compound; symmetry; case; method; remark; isotropic HFCC of gold-197 [MHz]; gold-197 anisotropic hf parameter b (A∥ = a + 2b) [MHz]
monoclinic ZrO2; P21/c; Au on Zr's site, charge 0, spin 1/2, about C1 symmetry, nucleus: Au with 4 O at 1.94 to 2.01 Å, part of the defect, 3.03 Å from the atom with the most spin; PBEsol on HSE06 geometries; "transition-metal guests' couplings missed their lab check; this charge is never the stable one"; 12.7; 0.73
diamond cubic Si; -; gold–manganese complex (Au(Si)–Mn(i)), charge +1, spin 3/2, about C3v symmetry, nucleus: Au with 4 Si at 2.34 to 2.50 Å and 1 Mn at 2.57 Å, part of the defect, 2.57 Å from the atom with the most spin; r2SCAN on HSE06 geometries; "transition-metal guests' couplings missed their lab check; may be spin-contaminated; sensitive to the k-mesh; the orbital term is left out, and may be large"; 24.7; 2.70
4H-CSi; -; gold interstitial, 4H polytype, charge 0, spin 1/2, about C1 symmetry, nucleus: Au with 3 C at 1.98 to 2.41 Å and 4 Si at 2.15 to 2.58 Å, part of the defect, 2.15 Å from the atom with the most spin; PBEsol on HSE06 geometries; "transition-metal guests' couplings missed their lab check; this charge is never the stable one"; -0.64; 1.71